r²SCAN gives an O atom (bonded to 1 In, 1 Ga and 1 Zn; 3.83 Å from the defect) at an O vacancy (charge +2; the missing O was bonded to 2 Ga and 2 Zn; nearest metals Ga at 2.0 Å, Zn at 2.4 Å, Ga at 2.8 Å, Zn at 2.9 Å and Zn at 3.3 Å) in a-InGaZnO (In:Ga:Zn = 1:4:1) (remark: not checked against measurements; a learned potential made the glass; without the cell's charged background, about 0.2 eV higher per unit of positive charge; with the core hole its sign may differ) an initial-state O 1s core-level shift (CLS) from the mean O binding energy in the defect-free film of -0.23 eV and an initial-state O 1s core-level shift (CLS) from the same atom's binding energy in the pristine structure of 0.21 eV. r²SCAN gives an O atom (bonded to 1 In, 1 Ga and 1 Zn; to 2 In and 1 Ga without the defect; 3.66 Å from the defect) at interstitial H (charge -1; as a hydroxyl; nearest metals Ga at 2.3 Å, Ga at 2.6 Å, Zn at 2.6 Å, Ga at 2.7 Å and In at 2.9 Å) in a-InGaZnO (In:Ga:Zn = 3:2:1) (remark: not checked against measurements; a learned potential made the glass; it may ionize in a larger cell; metals trap two of the electrons, and in HSE06 such forms are almost never as stable as charge +1; without the cell's charged background, about 0.2 eV higher per unit of positive charge; with the core hole its sign may differ) an initial-state O 1s core-level shift (CLS) from the mean O binding energy in the defect-free film of -0.64 eV and an initial-state O 1s core-level shift (CLS) from the same atom's binding energy in the pristine structure of -0.72 eV. r²SCAN predicts that an O atom (bonded to 2 In and 2 Zn; 3.84 Å from the defect) at an O vacancy (charge 0; the missing O was bonded to 1 In, 1 Ga and 2 Zn; nearest metals Zn at 1.8 Å, In at 1.9 Å, Zn at 1.9 Å, Ga at 2.5 Å and Zn at 3.4 Å) in a-InGaZnO (In:Ga:Zn = 1:1:2) (remark: not checked against measurements; a learned potential made the glass; with the core hole its sign may differ) has an initial-state O 1s core-level shift (CLS) from the mean O binding energy in the defect-free film of -0.45 eV and an initial-state O 1s core-level shift (CLS) from the same atom's binding energy in the pristine structure of -0.17 eV. r²SCAN gives an O atom (neighbours Zn at 1.95 Å (which has 4 O), Zn at 1.96 Å (4 O), In at 2.09 Å (5 O), Zn at 2.14 Å (4 O)) in a-InZnO (In:Zn = 1:2) (defect-free, melt-quenched sample 7) (remark: not checked against measurements; a learned potential made the glass) an initial-state O 1s core-level shift (CLS) from the mean O binding energy in the defect-free film of 0.19 eV. r²SCAN gives an O atom (bonded to 3 In and 1 Zn; 4.00 Å from the defect) at an O vacancy holding two H (charge 0; as two H on metals; the missing O was bonded to 3 In and 1 Ga; nearest metals Ga at 1.8 Å, In at 2.3 Å, In at 2.4 Å, In at 2.5 Å and In at 3.6 Å) in a-InGaZnO (In:Ga:Zn = 10:1:1) (remark: not checked against measurements; a learned potential made the glass; includes a lasting rearrangement of the glass; with the core hole its sign may differ) an initial-state O 1s core-level shift (CLS) from the mean O binding energy in the defect-free film of -0.10 eV and an initial-state O 1s core-level shift (CLS) from the same atom's binding energy in the pristine structure of -0.23 eV. r²SCAN predicts that an O atom (bonded to 2 Ga and 2 Zn; 3.05 Å from the defect) at interstitial H (charge -1; as a hydroxyl; nearest metals Ga at 2.3 Å, Zn at 2.4 Å, Ga at 2.5 Å, Ga at 2.5 Å and Zn at 2.7 Å) in a-GaZnO (Ga:Zn = 2:1) (remark: not checked against measurements; a learned potential made the glass; metals trap two of the electrons; includes a lasting rearrangement of the glass; without the cell's charged background, about 0.2 eV higher per unit of positive charge; with the core hole its sign may differ) has an initial-state O 1s core-level shift (CLS) from the mean O binding energy in the defect-free film of 0.49 eV and an initial-state O 1s core-level shift (CLS) from the same atom's binding energy in the pristine structure of 0.21 eV. r²SCAN predicts that an O atom (bonded to 2 Ga and 1 Zn; 2.75 Å from the defect) at interstitial H (charge -1; as a hydroxyl; nearest metals Zn at 2.3 Å, Zn at 2.4 Å, Ga at 2.6 Å, Zn at 2.6 Å and In at 3.0 Å) in a-InGaZnO (In:Ga:Zn = 1:3:6) (remark: not checked against measurements; a learned potential made the glass; metals trap two of the electrons, and in HSE06 such forms are almost never as stable as charge +1; includes a lasting rearrangement of the glass; without the cell's charged background, about 0.2 eV higher per unit of positive charge; with the core hole its sign may differ) has an initial-state O 1s core-level shift (CLS) from the mean O binding energy in the defect-free film of -0.10 eV and an initial-state O 1s core-level shift (CLS) from the same atom's binding energy in the pristine structure of -0.02 eV. r²SCAN predicts that an O atom (bonded to 3 In; 3.66 Å from the defect) at an O vacancy holding one H (charge +1; as H on metal; the missing O was bonded to 1 In and 3 Ga; nearest metals Ga at 1.9 Å, Ga at 1.9 Å, Ga at 2.2 Å, In at 2.3 Å and Ga at 3.4 Å) in a-InGaO (In:Ga = 1:2) (remark: not checked against measurements; a learned potential made the glass; without the cell's charged background, about 0.2 eV higher per unit of positive charge; with the core hole its sign may differ) has an initial-state O 1s core-level shift (CLS) from the mean O binding energy in the defect-free film of -0.51 eV and an initial-state O 1s core-level shift (CLS) from the same atom's binding energy in the pristine structure of 0.04 eV. r²SCAN gives an O atom (bonded to 1 In and 2 Ga; 3.86 Å from the defect) at interstitial H (charge -1; as H on metal; nearest metals Ga at 1.8 Å, In at 1.9 Å, Ga at 3.1 Å, Ga at 3.3 Å and Ga at 3.3 Å) in a-InGaZnO (In:Ga:Zn = 1:3:2) (remark: not checked against measurements; a learned potential made the glass; usually not the lowest form at this charge; includes a lasting rearrangement of the glass; without the cell's charged background, about 0.2 eV higher per unit of positive charge; with the core hole its sign may differ) an initial-state O 1s core-level shift (CLS) from the mean O binding energy in the defect-free film of 0.31 eV and an initial-state O 1s core-level shift (CLS) from the same atom's binding energy in the pristine structure of -0.02 eV. r²SCAN predicts that an O atom (bonded to 2 In and 1 Ga; 3.93 Å from the defect) at interstitial H (charge +1; as a hydroxyl; nearest metals In at 2.4 Å, In at 2.4 Å, In at 3.0 Å, Ga at 3.1 Å and Ga at 3.1 Å) in a-InGaO (In:Ga = 2:1) (remark: not checked against measurements; a learned potential made the glass; without the cell's charged background, about 0.2 eV higher per unit of positive charge; with the core hole its sign may differ) has an initial-state O 1s core-level shift (CLS) from the mean O binding energy in the defect-free film of -0.42 eV and an initial-state O 1s core-level shift (CLS) from the same atom's binding energy in the pristine structure of -0.02 eV. r²SCAN predicts that an O atom (bonded to 1 In and 3 Zn; 3.24 Å from the defect) at an O vacancy holding two H (charge 0; as two H on metals; the missing O was bonded to 1 In and 2 Zn; nearest metals Zn at 1.9 Å, In at 2.1 Å, Zn at 2.1 Å, Zn at 2.8 Å and Zn at 3.0 Å) in a-InGaZnO (In:Ga:Zn = 5:1:6) (remark: not checked against measurements; a learned potential made the glass; includes a lasting rearrangement of the glass; with the core hole its sign may differ) has an initial-state O 1s core-level shift (CLS) from the mean O binding energy in the defect-free film of -0.07 eV and an initial-state O 1s core-level shift (CLS) from the same atom's binding energy in the pristine structure of 0.15 eV. r²SCAN predicts that an O atom (bonded to 1 Ga and 3 Zn; 3.08 Å from the defect) at an O vacancy holding one H (charge +1; as H on metal; the missing O was bonded to 4 Zn; nearest metals Zn at 1.9 Å, Zn at 2.0 Å, Zn at 2.0 Å, Zn at 2.4 Å and Zn at 3.1 Å) in amorphous Ga-Zn oxide (Ga:Zn = 1:5) (remark: not checked against measurements; a learned potential made the glass; without the cell's charged background, about 0.2 eV higher per unit of positive charge; with the core hole its sign may differ) has an initial-state O 1s core-level shift (CLS) from the mean O binding energy in the defect-free film of 0.22 eV and an initial-state O 1s core-level shift (CLS) from the same atom's binding energy in the pristine structure of -0.01 eV. r²SCAN predicts that an O atom (bonded to 2 In and 1 Ga; 2.94 Å from the defect) at an O vacancy holding two H (charge +2; as one H on metal and a hydroxyl; the missing O was bonded to 2 In and 2 Ga; nearest metals Ga at 1.9 Å, Ga at 2.4 Å, In at 2.5 Å, In at 3.0 Å and In at 3.4 Å) in a-InGaZnO (In:Ga:Zn = 2:3:1) (remark: not checked against measurements; a learned potential made the glass; without the cell's charged background, about 0.2 eV higher per unit of positive charge; with the core hole its sign may differ) has an initial-state O 1s core-level shift (CLS) from the mean O binding energy in the defect-free film of 0.41 eV and an initial-state O 1s core-level shift (CLS) from the same atom's binding energy in the pristine structure of 0.11 eV. r²SCAN predicts that an O atom (bonded to 3 Ga; 3.62 Å from the defect) at an O vacancy holding one H (charge +1; as H on metal; the missing O was bonded to 3 Ga; nearest metals Ga at 1.9 Å, Ga at 2.1 Å, Ga at 2.1 Å, Ga at 3.0 Å and Ga at 3.2 Å) in amorphous Ga₂O₃ (remark: not checked against measurements; a learned potential made the glass; without the cell's charged background, about 0.2 eV higher per unit of positive charge; with the core hole its sign may differ) has an initial-state O 1s core-level shift (CLS) from the mean O binding energy in the defect-free film of 0.07 eV and an initial-state O 1s core-level shift (CLS) from the same atom's binding energy in the pristine structure of -0.01 eV. r²SCAN predicts that an O atom (bonded to 2 Ga; 3.11 Å from the defect) at an O vacancy (charge +2; the missing O was bonded to 2 Ga; nearest metals Ga at 2.7 Å, Ga at 2.7 Å, Ga at 2.9 Å, Ga at 2.9 Å and Ga at 3.4 Å) in a-InGaO (In:Ga = 1:5) (remark: not checked against measurements; a learned potential made the glass; includes a lasting rearrangement of the glass; without the cell's charged background, about 0.2 eV higher per unit of positive charge; with the core hole its sign may differ) has an initial-state O 1s core-level shift (CLS) from the mean O binding energy in the defect-free film of -0.36 eV and an initial-state O 1s core-level shift (CLS) from the same atom's binding energy in the pristine structure of 0.00 eV. r²SCAN gives an O atom (bonded to 2 In and 1 Zn; 2.85 Å from the defect) at interstitial H (charge +1; as a hydroxyl; nearest metals Zn at 2.3 Å, In at 2.6 Å, In at 2.7 Å, In at 2.7 Å and In at 2.8 Å) in a-InZnO (In:Zn = 2:1) (remark: not checked against measurements; a learned potential made the glass; the structure isn't a minimum in HSE06; without the cell's charged background, about 0.2 eV higher per unit of positive charge; with the core hole its sign may differ) an initial-state O 1s core-level shift (CLS) from the mean O binding energy in the defect-free film of -0.27 eV and an initial-state O 1s core-level shift (CLS) from the same atom's binding energy in the pristine structure of -0.05 eV. r²SCAN predicts that an O atom (neighbours Ga at 1.81 Å (which has 5 O), Ga at 1.83 Å (5 O), Zn at 1.99 Å (4 O); 3.27 Å from the defect) at an O vacancy holding one H (charge -1; as H on metal; the missing O was bonded to 2 Ga and 2 Zn; nearest metals Zn at 1.6 Å, Ga at 1.8 Å, Ga at 2.1 Å, Zn at 2.2 Å and Ga at 3.2 Å) in a-GaZnO (Ga:Zn = 5:1) (remark: not checked against measurements; a learned potential made the glass; metals trap two of the electrons; without the cell's charged background, about 0.2 eV higher per unit of positive charge; with the core hole its sign may differ) has an initial-state O 1s core-level shift (CLS) from the mean O binding energy in the defect-free film of -0.71 eV and an initial-state O 1s core-level shift (CLS) from the same atom's binding energy in the pristine structure of -0.80 eV. r²SCAN gives an O atom (neighbours Ga at 1.89 Å (which has 5 O), Ga at 1.91 Å (5 O), Zn at 2.09 Å (4 O), Zn at 2.32 Å (5 O); 3.71 Å from the defect) at an O vacancy (charge +2; the missing O was bonded to 1 Ga and 3 Zn; nearest metals Ga at 2.1 Å, Zn at 2.7 Å, Zn at 2.8 Å, Zn at 2.9 Å and Ga at 3.2 Å) in a-GaZnO (Ga:Zn = 1:1) (remark: not checked against measurements; a learned potential made the glass; includes a lasting rearrangement of the glass; without the cell's charged background, about 0.2 eV higher per unit of positive charge; with the core hole its sign may differ) an initial-state O 1s core-level shift (CLS) from the mean O binding energy in the defect-free film of 0.11 eV and an initial-state O 1s core-level shift (CLS) from the same atom's binding energy in the pristine structure of 0.59 eV. r²SCAN gives an O atom (bonded to 4 In; 3.98 Å from the defect) (the lower in shift of 2 such) at interstitial H (charge +1; as a hydroxyl; nearest metals In at 2.6 Å, In at 2.6 Å, In at 2.6 Å, In at 2.8 Å and In at 3.2 Å) in amorphous In-Ga oxide (In:Ga = 3:1) (remark: not checked against measurements; a learned potential made the glass; includes a lasting rearrangement of the glass; without the cell's charged background, about 0.2 eV higher per unit of positive charge; with the core hole its sign may differ) an initial-state O 1s core-level shift (CLS) from the mean O binding energy in the defect-free film of 0.08 eV and an initial-state O 1s core-level shift (CLS) from the same atom's binding energy in the pristine structure of 0.03 eV. r²SCAN predicts that an O atom (bonded to 3 In and 1 Zn; 2.43 Å from the defect) at an O vacancy with one H 4.6 Å away (charge -1; as H on metal; the missing O was bonded to 3 In and 1 Zn; the metals nearest to the vacant site are In at 1.7 Å, In at 2.3 Å, In at 2.5 Å, In at 2.5 Å and Zn at 3.5 Å) in amorphous In-Zn oxide (In:Zn = 1:1) (remark: not checked against measurements; a learned potential made the glass; it may ionize in a larger cell; metals trap two of the electrons, and in HSE06 such forms are almost never as stable as charge +1; without the cell's charged background, about 0.2 eV higher per unit of positive charge; with the core hole its sign may differ) has an initial-state O 1s core-level shift (CLS) from the mean O binding energy in the defect-free film of 0.36 eV and an initial-state O 1s core-level shift (CLS) from the same atom's binding energy in the pristine structure of -0.13 eV. r²SCAN predicts that an O atom (bonded to 3 In; 3.79 Å from the defect) at interstitial H (charge +1; as a hydroxyl; nearest metals In at 2.6 Å, In at 2.7 Å, In at 2.7 Å, In at 2.8 Å and In at 2.8 Å) in a-InZnO (In:Zn = 5:1) (remark: not checked against measurements; a learned potential made the glass; without the cell's charged background, about 0.2 eV higher per unit of positive charge; with the core hole its sign may differ) has an initial-state O 1s core-level shift (CLS) from the mean O binding energy in the defect-free film of -0.47 eV and an initial-state O 1s core-level shift (CLS) from the same atom's binding energy in the pristine structure of 0.04 eV. r²SCAN predicts that an O atom (bonded to 1 In, 1 Ga and 1 Zn; 3.25 Å from the defect) at an O vacancy holding one H (charge +1; as H on metal; the missing O was bonded to 2 In, 1 Ga and 1 Zn; nearest metals Ga at 1.6 Å, Zn at 2.1 Å, In at 2.4 Å, In at 2.5 Å and Ga at 3.2 Å) in amorphous In-Ga-Zn oxide (In:Ga:Zn = 4:1:1) (remark: not checked against measurements; a learned potential made the glass; without the cell's charged background, about 0.2 eV higher per unit of positive charge; with the core hole its sign may differ) has an initial-state O 1s core-level shift (CLS) from the mean O binding energy in the defect-free film of -0.25 eV and an initial-state O 1s core-level shift (CLS) from the same atom's binding energy in the pristine structure of -0.06 eV. r²SCAN predicts that an O atom (bonded to 2 In and 1 Ga; 3.31 Å from the defect) at two interstitial H from a split H2 (charge 0; as one H on metal and a hydroxyl; the metals nearest to either H are Zn at 1.7 Å, In at 2.1 Å, Zn at 2.5 Å, Zn at 2.5 Å and In at 2.7 Å) in non-crystalline InGaZnO₄ formed by cooling at 270 kelvin per picosecond (remark: not checked against measurements; a learned potential made the glass; with the core hole its sign may differ) has an initial-state O 1s core-level shift (CLS) from the mean O binding energy in the defect-free film of -0.61 eV and an initial-state O 1s core-level shift (CLS) from the same atom's binding energy in the pristine structure of -0.08 eV. r²SCAN predicts that an O atom (bonded to 1 In and 3 Zn; 3.51 Å from the defect) at two interstitial H from a split H2 (charge 0; as one H on metal and a hydroxyl; the metals nearest to either H are Zn at 1.6 Å, Zn at 2.3 Å, Zn at 2.4 Å, Zn at 2.4 Å and Zn at 2.6 Å) in a-InZnO (In:Zn = 1:3) (remark: not checked against measurements; a learned potential made the glass; with the core hole its sign may differ) has an initial-state O 1s core-level shift (CLS) from the mean O binding energy in the defect-free film of 0.07 eV and an initial-state O 1s core-level shift (CLS) from the same atom's binding energy in the pristine structure of -0.03 eV.